WScO4 (#65) by HSE06 -> lowest zone-center optical phonon frequency (negative if imaginary) 118.1 cm⁻¹